{"compound": "the gas-phase dissociation AsH2Me → AsHMe + H", "method": "ωB97M-V//ωB97X-D3(BJ)", "remark": "not checked against measurements", "bond dissociation energy at 0 K [eV]": 3.06}
{"compound": "gas-phase dissociation IrCp(CO)(OH2) → Ir(CO)(OH2) + Cp", "method": "ωB97M-V//ωB97X-D3(BJ)", "remark": "not checked against measurements", "bond dissociation energy at 0 K [eV]": 2.85}
{"compound": "gas-phase dissociation Sb(vinyl)Cl2 → SbCl2 + C2H3", "method": "ωB97M-V//ωB97X-D3(BJ)", "remark": "not checked against measurements", "bond dissociation energy at 0 K [eV]": 2.81}
{"compound": "reaction S₂F₁₀(g) → 2 SF₅(g)", "system": "parent molecule: disulfur decafluoride", "method": "B2GP-PLYP-D3(BJ)//ωB97X-D3(BJ)", "remark": "not checked against measurements", "bond dissociation energy at 0 K [eV]": 1.51}
{"compound": "gas-phase dissociation GaMe(iPr) → Ga(iPr) + CH3", "method": "B2GP-PLYP-D3(BJ)//ωB97X-D3(BJ)", "remark": "not checked against measurements", "bond dissociation energy at 0 K [eV]": 1.42}
{"compound": "dissociation of gaseous RuCl(CO)₄ into RuCl(CO)₃ and CO", "method": "B2GP-PLYP-D3(BJ)//ωB97X-D3(BJ)", "remark": "not checked against measurements", "bond dissociation energy at 0 K [eV]": 1.18}
{"compound": "the gas-phase dissociation SO2Br2 → SO2Br + Br", "method": "B2GP-PLYP-D3(BJ)//ωB97X-D3(BJ)", "remark": "not checked against measurements", "bond dissociation energy at 0 K [eV]": 1.77}
{"compound": "gas-phase dissociation TiCl2(OtBu) → TiCl(OtBu) + Cl", "method": "ωB97M-V//ωB97X-D3(BJ)", "remark": "not checked against measurements", "bond dissociation energy at 0 K [eV]": 4.72}
{"compound": "dissociation of gaseous RuF(CO) into RuF and CO", "method": "ωB97M-V//ωB97X-D3(BJ)", "remark": "not checked against measurements; unsure, as CCSD(T) disagrees", "bond dissociation energy at 0 K [eV]": 1.67}
{"compound": "removal of one oxygen atom from an isolated MoO₂F molecule to leave MoOF", "method": "r2SCAN-D4//ωB97X-D3(BJ)", "remark": "not checked against measurements", "bond dissociation energy at 0 K [eV]": 6.49}
{"compound": "removal of one fluorine atom from an isolated CF₂Br molecule to leave CFBr", "method": "ωB97M-V//ωB97X-D3(BJ)", "remark": "not checked against measurements", "bond dissociation energy at 0 K [eV]": 3.99}
{"compound": "the gas-phase dissociation MoBr2(CO) → MoBr2 + CO", "method": "CCSD(T)//ωB97X-D3(BJ)", "remark": "not checked against measurements", "bond dissociation energy at 0 K [eV]": 1.03}
{"compound": "the gas-phase dissociation AlH(SiH3) → AlH + SiH3", "method": "CCSD(T)//ωB97X-D3(BJ)", "remark": "not checked against measurements", "bond dissociation energy at 0 K [eV]": 1.50}
{"compound": "removal of one oxygen atom from an isolated WOS₂ molecule to leave WS₂", "method": "B2GP-PLYP-D3(BJ)//ωB97X-D3(BJ)", "remark": "not checked against measurements; a ground state's spin is unsure", "bond dissociation energy at 0 K [eV]": 6.79}
{"compound": "removal of one fluorine atom from an isolated RuFCl₃ molecule to leave RuCl₃", "method": "PBE0-D3(BJ)//ωB97X-D3(BJ)", "remark": "not checked against measurements; a ground state's spin is unsure", "bond dissociation energy at 0 K [eV]": 3.12}
{"compound": "the gas-phase dissociation IF4 → IF3 + F", "method": "B2GP-PLYP-D3(BJ)//ωB97X-D3(BJ)", "remark": "not checked against measurements", "bond dissociation energy at 0 K [eV]": 1.82}
{"compound": "gas-phase dissociation ZrCl(NMe2)2 → ZrCl(NMe2) + NMe2", "method": "r2SCAN-D4//ωB97X-D3(BJ)", "remark": "not checked against measurements; a ground state's spin is unsure", "bond dissociation energy at 0 K [eV]": 3.82}
{"compound": "gas-phase atomization of AlF to Al + F", "method": "CCSD(T)//ωB97X-D3(BJ)", "remark": "not checked against measurements", "bond dissociation energy at 0 K [eV]": 6.96}
{"compound": "the gas-phase dissociation SbO2Cl → SbO2 + Cl", "method": "PBE0-D3(BJ)//ωB97X-D3(BJ)", "remark": "not checked against measurements", "bond dissociation energy at 0 K [eV]": 2.49}
{"compound": "gas-phase dissociation WOCl4(OMe2) → WOCl3(OMe2) + Cl", "method": "r2SCAN-D4//ωB97X-D3(BJ)", "remark": "not checked against measurements", "bond dissociation energy at 0 K [eV]": 2.85}
{"compound": "gas-phase dissociation Ir(EtCp)2 → Ir(EtCp) + EtCp", "method": "r2SCAN-D4//ωB97X-D3(BJ)", "remark": "not checked against measurements", "bond dissociation energy at 0 K [eV]": 4.41}
{"compound": "gas-phase dissociation ZrCl3(acac) → ZrCl2(acac) + Cl", "system": "acac: acetylacetonato", "method": "PBE0-D3(BJ)//ωB97X-D3(BJ)", "remark": "not checked against measurements", "bond dissociation energy at 0 K [eV]": 4.10}
{"compound": "removal of one iodine atom from an isolated InClI₂ molecule to leave InClI", "method": "r2SCAN-D4//ωB97X-D3(BJ)", "remark": "not checked against measurements", "bond dissociation energy at 0 K [eV]": 2.52}
{"compound": "removal of one hydrogen atom from an isolated CF₃OH molecule to leave CF₃O", "system": "parent molecule: trifluoromethanol", "method": "PBE0-D3(BJ)//ωB97X-D3(BJ)", "remark": "not checked against measurements", "bond dissociation energy at 0 K [eV]": 4.86}
{"compound": "dissociation of gaseous ZnF(OH) into ZnF and OH", "method": "ωB97M-V//ωB97X-D3(BJ)", "remark": "not checked against measurements", "bond dissociation energy at 0 K [eV]": 4.11}
{"compound": "removal of one oxygen atom from an isolated GeOBr₂ molecule to leave GeBr₂", "method": "B2GP-PLYP-D3(BJ)//ωB97X-D3(BJ)", "remark": "not checked against measurements", "bond dissociation energy at 0 K [eV]": 3.43}
{"compound": "gas-phase dissociation Ru(allyl)I(CO) → Ru(allyl)I + CO", "method": "B2GP-PLYP-D3(BJ)//ωB97X-D3(BJ)", "remark": "not checked against measurements", "bond dissociation energy at 0 K [eV]": 2.42}
{"compound": "the gas-phase dissociation BH2(OMe) → BH2 + OCH3", "method": "r2SCAN-D4//ωB97X-D3(BJ)", "remark": "not checked against measurements", "bond dissociation energy at 0 K [eV]": 5.67}
{"compound": "gas-phase atomization of AsI to As + I", "method": "B2GP-PLYP-D3(BJ)//ωB97X-D3(BJ)", "remark": "not checked against measurements", "bond dissociation energy at 0 K [eV]": 2.07}
{"compound": "gas-phase dissociation Si(O)MeF → Si(O)Me + F", "method": "ωB97M-V//ωB97X-D3(BJ)", "remark": "not checked against measurements", "bond dissociation energy at 0 K [eV]": 6.43}
{"compound": "removal of one hydrogen atom from an isolated C₂H₃Cl molecule to leave CH₂CCl", "system": "parent molecule: chloroethylene", "method": "ωB97M-V//ωB97X-D3(BJ)", "remark": "not checked against measurements", "bond dissociation energy at 0 K [eV]": 4.64}
{"compound": "gas-phase dissociation La(iPrCp) → La + iPrCp", "method": "r2SCAN-D4//ωB97X-D3(BJ)", "remark": "not checked against measurements; a ground state's spin is unsure; an atom's spin-orbit lowering may be too small", "bond dissociation energy at 0 K [eV]": 3.90}